DFT results

PBEsol run on Au2S3Si (Cmc2_1) finished: directional harmonic mean hole mass ⟨1/mh*⟩⁻¹ = 0.679 m0, VRH shear modulus G = 8.75 GPa, VRH-averaged elastic modulus E = 22.06 GPa, isotropic Poisson ratio (VRH) = 0.261, isotropic aggregate VP = 2.088 km s⁻¹